According to PET-OMat-S (machine-learned potential), Bi1 Cu1 O4 Sm1 (No. 107) (under uniaxial strain of +2.4% in the [100] direction) has an energy difference ΔE with respect to the unstrained lattice of 3.320 meV per atom and a uniaxial stress (+ tensile, − compressive) of 3.180 GPa.

At the SevenNet-0 (machine-learned potential) level, ordered Sn₀.₅Si₀.₅O₂ (No. 5) ((100) biaxial strain, ε = +3%) shows an energy difference ΔE with respect to the unstrained lattice of 5.419 meV per atom and an average in-plane normal stress (+ tensile, − compressive) of 1.593 GPa.

According to GGA-PBE, hexagonal La₂O₃ (No. 164) ((11-20) biaxial strain, ε = -4.5%) has an energy difference ΔE with respect to the unstrained lattice of 32.92 meV per atom and an average in-plane normal stress (+ tensile, − compressive) of -7.192 GPa.

At the PET-OMat-S (machine-learned potential) level, TaSiC2 (P3m1) (+3% biaxial strain in the (0001) plane, other dimensions held) shows an energy difference ΔE with respect to the unstrained lattice of 29.68 meV per atom and an average in-plane normal stress (+ tensile, − compressive) of 11.90 GPa.

At the GFN1-xTB (tight binding) level, Ru1 W7 (No. 229) (under uniaxial strain of +0.8% in the [111] direction) shows an energy difference ΔE with respect to the unstrained lattice of 1.262 meV per atom and a uniaxial stress (+ tensile, − compressive) of 2.888 GPa.

According to SevenNet-0 (machine-learned potential), a sheet of BSb (+2% biaxial strain in its plane) has an energy difference ΔE with respect to the unstrained lattice of 17.96 meV per atom and a mean in-plane stress (σ_xx + σ_yy)/2 (negative in compression) of 2.033 N/m.

According to GGA-PBEsol, Co7 Ge6 Hf4 (No. 229) ((110) biaxial strain, ε = -2.4%) has an energy difference ΔE with respect to the unstrained lattice of 20.63 meV per atom and an average in-plane normal stress (+ tensile, − compressive) of -10.44 GPa.

According to PET-OMAD-S (machine-learned potential), GeSi5 (C2/m) (+2% uniaxial strain along [010], other dimensions held) has an energy difference ΔE with respect to the unstrained lattice of 3.806 meV per atom and a uniaxial stress (+ tensile, − compressive) of 2.951 GPa.

At the GFN1-xTB (tight binding) level, a sheet of C (+3% uniaxial strain along a shortest lattice vector) shows an energy difference ΔE with respect to the unstrained lattice of 24.14 meV per atom and a σ_2D (uniaxial, tensile positive) of 9.682 N/m.

At the EAM (force field) level, Ti1 W6 (No. 69) ((001) biaxial strain, ε = -1.2%) shows an energy difference ΔE with respect to the unstrained lattice of 7.700 meV per atom and an average in-plane normal stress (+ tensile, − compressive) of -6.544 GPa.

At the PET-OMat-S+D3(BJ) (machine-learned potential) level, O3 Ti1 V1 (No. 161) (+2% (10-10) biaxial strain, out-of-plane dimension fixed) shows an energy difference ΔE with respect to the unstrained lattice of 9.215 meV per atom and an average in-plane normal stress (+ tensile, − compressive) of 6.699 GPa.

According to LDA, wurtzite InAs (P63mc) (+0.5% biaxial strain in the (11-20) plane) has an energy difference ΔE with respect to the unstrained lattice of 0.456 meV per atom and an average in-plane normal stress (+ tensile, − compressive) of 0.536 GPa.

At the PET-OMAD-S (machine-learned potential) level, ordered Mg₀.₂₅Cd₀.₂₅Zn₀.₅Te (No. 8) ((001) biaxial strain, ε = -1.5%) shows an energy difference ΔE with respect to the unstrained lattice of 2.604 meV per atom and an average in-plane normal stress (+ tensile, − compressive) of -0.918 GPa.

At the CHGNet 0.3.0 (machine-learned potential) level, InGaO3 (Cm) (-1.6% uniaxial strain along [001]) shows an energy difference ΔE with respect to the unstrained lattice of 0.785 meV per atom and a uniaxial stress (+ tensile, − compressive) of -1.180 GPa.

According to GGA-PBEsol, cubic Na₃SbSe₄ (No. 217) ((001) biaxial strain, ε = +1.2%) has an energy difference ΔE with respect to the unstrained lattice of 0.866 meV per atom and an average in-plane normal stress (+ tensile, − compressive) of 0.433 GPa.

According to PET-OMAD-S (machine-learned potential), SiO2 (P6422) (+0.5% uniaxial strain along [11-20]) has an energy difference ΔE with respect to the unstrained lattice of 0.128 meV per atom and a uniaxial stress (+ tensile, − compressive) of 0.599 GPa.